DFT results

Compound & Space group & Method & Result \\
\hline
tetragonal Dy5Tl3 & I4/mcm & r2SCAN meta-GGA & resistivity × MFP, worst axis 73.9 ×10⁻¹⁶ Ω m² \\
tetragonal CrMn5Fe2 & I4/mmm & r2SCAN meta-GGA & resistivity × MFP, worst axis 26.5 ×10⁻¹⁶ Ω m²; transport spin polarisation 14 % \\
tetragonal MgNi4Sn6 & I-42m & r2SCAN meta-GGA & resistivity × MFP, worst axis 23.9 ×10⁻¹⁶ Ω m² \\
Ti & Ibam & r2SCAN meta-GGA & resistivity × MFP, worst axis 33.7 ×10⁻¹⁶ Ω m² \\
trigonal Zr3Co8Al & P3m1 & r2SCAN meta-GGA & resistivity × MFP, worst axis 62.4 ×10⁻¹⁶ Ω m² \\
Cu2TiSb & P4/mmm & r2SCAN meta-GGA & resistivity × MFP, worst axis 20.3 ×10⁻¹⁶ Ω m² \\
monoclinic CaBi3Se6 & P21/m & r2SCAN+rVV10 & resistivity × MFP, worst axis 277 ×10⁻¹⁶ Ω m² \\
tetragonal HfPt6Sb & P4/mmm & r2SCAN meta-GGA & resistivity × MFP, worst axis 53.6 ×10⁻¹⁶ Ω m² \\
YZrBi & P4/nmm & r2SCAN+rVV10 & resistivity × MFP, worst axis 51.6 ×10⁻¹⁶ Ω m²; transport spin polarisation 17 % \\
orthorhombic Sc2TiIn & Cmcm & r2SCAN meta-GGA & resistivity × MFP, worst axis 59.9 ×10⁻¹⁶ Ω m² \\
tetragonal Zr2Pt9Ge & P4/mmm & r2SCAN meta-GGA & resistivity × MFP, worst axis 64.0 ×10⁻¹⁶ Ω m² \\
monoclinic Fe2Ni3Ir & P21/m & r2SCAN meta-GGA & resistivity × MFP, worst axis 16.6 ×10⁻¹⁶ Ω m²; transport spin polarisation 54 % \\